Simulation summary

Crystal; System; Functional; Remark; ¹⁷O quadrupole coupling constant (C_Q) [MHz]
a-InGaZnO4 model prepared by cooling at 3 K/ps; "O atom (bonded to 1 In and 2 Ga; 2.95 Å from the defect) at an O vacancy (charge +2; the missing O was bonded to 2 In and 1 Ga; nearest metals Ga at 2.3 Å, In at 2.5 Å, Zn at 2.6 Å, In at 2.9 Å and Zn at 3.2 Å)"; LAK on r2SCAN geometries; "such values missed their lab check; a learned potential made the glass; includes a lasting rearrangement of the glass"; 4.66
non-crystalline In–Ga–Zn oxide with [In]:[Ga]:[Zn] = 5:1:6; "O atom (bonded to 2 In and 2 Zn; 3.59 Å from the defect) (the lower in coupling of 2 such) at interstitial H (charge -1; as a hydroxyl; nearest metals Zn at 2.3 Å, Zn at 2.4 Å, Zn at 2.5 Å, In at 2.5 Å and Zn at 2.8 Å)"; HSE06 on r2SCAN geometries; "such values missed their lab check; a learned potential made the glass; it may ionize in a larger cell; metals trap two of the electrons, and in HSE06 such forms are almost never as stable as charge +1; the sign means little, as η is near 1"; -2.82